NS2 (Im-3) by rev-vdW-DF2 => G_VRH 6.67 GPa, Young's modulus E in the Hill approximation 17.42 GPa, elastic tensor component C11 25.38 GPa, elastic tensor component C12 9.60 GPa, elastic tensor component C44 5.97 GPa
C20H28Cl2O4 (P21/c) by rVV10 => G_VRH 4.75 GPa, Young's modulus E in the Hill approximation 12.71 GPa, Poisson's ratio (Voigt–Reuss–Hill average) 0.338
Lu5HfN6 (C2/m) by PET-OMat-S (machine-learned potential) => G_VRH 150.5 GPa, Young's modulus E in the Hill approximation 358.0 GPa, Poisson's ratio (Voigt–Reuss–Hill average) 0.190, polycrystalline longitudinal elastic wave velocity vl 5.695 km/s, polycrystalline transverse sound velocity 3.525 km/s, ΘD (elastic) 492.2 K
RuZr5N5 (C2/m) by PET-OMAD-S (machine-learned potential) => G_VRH 102.6 GPa, Young's modulus E in the Hill approximation 265.6 GPa, Poisson's ratio (Voigt–Reuss–Hill average) 0.295, polycrystalline longitudinal elastic wave velocity vl 6.808 km/s, polycrystalline transverse sound velocity 3.672 km/s, ΘD (elastic) 526.6 K
CuNi (Pmma) by SevenNet-l3i5 (machine-learned potential) => G_VRH 55.00 GPa, Young's modulus E in the Hill approximation 147.5 GPa, Poisson's ratio (Voigt–Reuss–Hill average) 0.341, polycrystalline longitudinal elastic wave velocity vl 5.031 km/s, polycrystalline transverse sound velocity 2.472 km/s, ΘD (elastic) 368.5 K [experiment: Cu0.5Ni0.5 (alloy, Fm-3m): Young's modulus 200 GPa (film, homogeneous annealed foil, (111) texture, in-plane, microtensile test)]
ZrPd5Ag2 (I4/mmm) by EAM (force field) => G_VRH 30.83 GPa, Young's modulus E in the Hill approximation 85.79 GPa, elastic tensor component C11 150.7 GPa, elastic tensor component C12 122.9 GPa, elastic tensor component C13 121.6 GPa, elastic tensor component C33 150.9 GPa
Ca2CrNbO6 (C2/m) by MACE-MPA-0+D3(BJ) (machine-learned potential) => G_VRH 79.78 GPa, Young's modulus E in the Hill approximation 207.6 GPa, Poisson's ratio (Voigt–Reuss–Hill average) 0.301, polycrystalline longitudinal elastic wave velocity vl 7.891 km/s, polycrystalline transverse sound velocity 4.211 km/s, ΘD (elastic) 614.3 K
Cs4CdAs2 (R-3m) by PET-OMAD-S+D3(BJ) (machine-learned potential) => G_VRH 5.79 GPa, Young's modulus E in the Hill approximation 15.33 GPa, elastic tensor component C11 25.13 GPa, elastic tensor component C12 11.56 GPa, elastic tensor component C13 7.77 GPa, elastic tensor component C33 26.58 GPa
KNa2P (R3m) by PET-MAD-S 1.6 (machine-learned potential) => G_VRH 10.18 GPa, Young's modulus E in the Hill approximation 25.23 GPa, elastic tensor component C11 48.42 GPa, elastic tensor component C12 14.08 GPa, elastic tensor component C13 1.38 GPa, elastic tensor component C33 26.04 GPa
Na2Mg2AsP (P-4m2) by PET-OMAD-S (machine-learned potential) => G_VRH 25.99 GPa, Young's modulus E in the Hill approximation 64.55 GPa, elastic tensor component C11 75.08 GPa, elastic tensor component C12 29.51 GPa, elastic tensor component C13 20.29 GPa, elastic tensor component C33 84.84 GPa
Pt4Cd3Al (I4/mmm) by MACE-MPA-0 (machine-learned potential) => G_VRH 49.65 GPa, Young's modulus E in the Hill approximation 134.1 GPa, elastic tensor component C11 200.7 GPa, elastic tensor component C12 109.2 GPa, elastic tensor component C13 130.6 GPa, elastic tensor component C33 203.4 GPa
TeSe (Fm-3m) by PET-OMAD-S (machine-learned potential) => G_VRH 17.30 GPa, Young's modulus E in the Hill approximation 47.19 GPa, total energy with respect to the P1 structure 29.21 meV/atom, Poisson's ratio (Voigt–Reuss–Hill average) 0.364
Ag4Al (R-3m) by MACE-MPA-0 (machine-learned potential) => G_VRH 25.27 GPa, Young's modulus E in the Hill approximation 68.48 GPa, elastic tensor component C11 117.2 GPa, elastic tensor component C12 63.79 GPa, elastic tensor component C13 52.51 GPa, elastic tensor component C33 136.1 GPa
Ge3Si8C (P3m1) by MACE-MPA-0 (machine-learned potential) => G_VRH 43.14 GPa, Young's modulus E in the Hill approximation 110.1 GPa, elastic tensor component C11 144.7 GPa, elastic tensor component C12 53.13 GPa, elastic tensor component C13 44.27 GPa, elastic tensor component C33 163.9 GPa
ZnIn2GeO6 (R3) by MACE-MPA-0+D3(BJ) (machine-learned potential) => G_VRH 60.19 GPa, Young's modulus E in the Hill approximation 158.1 GPa, elastic tensor component C11 270.1 GPa, elastic tensor component C12 132.9 GPa, elastic tensor component C13 76.54 GPa, elastic tensor component C33 195.4 GPa
TiMo4Cu (F-43m) by MACE-MPA-0 (machine-learned potential) => G_VRH 59.56 GPa, Young's modulus E in the Hill approximation 158.3 GPa, elastic tensor component C11 214.2 GPa, elastic tensor component C12 124.3 GPa, elastic tensor component C44 71.91 GPa, Poisson's ratio (Voigt–Reuss–Hill average) 0.329